Computed values

| formula | system | method | remark | net s spin on the atom (in its PAW sphere) [electrons] | net p spin on the atom (in its PAW sphere) [electrons] | net d spin on the atom (in its PAW sphere) [electrons] |
|---|---|---|---|---|---|---|
| InGaZnO4 with an amorphous structure | In atom (neighbours O at 2.16, 2.17, 2.19, 2.20, 2.29 and 2.33 Å; nearest metal Zn at 3.04 Å; 5.35 Å from the defect) at an O vacancy (charge +1; the missing O was bonded to 2 In and 1 Zn; nearest metals In at 1.9 Å, In at 1.9 Å, Zn at 2.9 Å, Zn at 3.4 Å and Ga at 3.6 Å) | HSE06 on r2SCAN geometries | a learned potential made the glass; this form is never the stable one in HSE06 | 0.001 | 0.000 | 0.000 |